DFT results

HSE06 predicts that GaAs [P42/mnm] (+3.6% biaxial strain in the (001) plane, other dimensions held) has a minimum optical phonon frequency ω_min at the Γ point (imaginary modes negative) of 42.58 cm-1.

PBEsol gives Zn6S2TeSe3 [P1] (+0.75% uniaxial strain along [001]) a minimum optical phonon frequency ω_min at the Γ point (imaginary modes negative) of 54.12 cm-1.